1. amorphous 2:1:3 indium-gallium-zinc oxide, H atom (of a hydroxyl; nearest O at 0.975 and 2.30 Å; its O has Ga at 1.98 Å (which has 4 O), Zn at 2.25 Å (5 O), In at 2.29 Å (6 O)) at interstitial H (charge +1; as a hydroxyl; nearest metals Ga at 2.4 Å, Zn at 2.6 Å, Zn at 2.7 Å, In at 2.7 Å and Ga at 3.0 Å): LAK on r²SCAN geometries (remark: such values missed their lab check, which had only other elements; a learned potential made the glass) quadrupole coupling C_Q of ²H 0.272 MHz, field-gradient asymmetry η 0.06